LaAgOTe (P4/nmm) by r2SCAN+rVV10 → computed smallest direct band-gap energy Eg,dir 2.05 eV
orthorhombic NaB13C2 (Imma, orthorhombic) by HSE → computed smallest direct band-gap energy Eg,dir 3.68 eV
monoclinic NaScTi2Se2S4 (C2/m, monoclinic) by HSE → computed smallest direct band-gap energy Eg,dir 1.57 eV
La2HfO5 (Pnma) by HSE → computed smallest direct band-gap energy Eg,dir 5.62 eV, computed band-gap energy (incl. SOC) 5.56 eV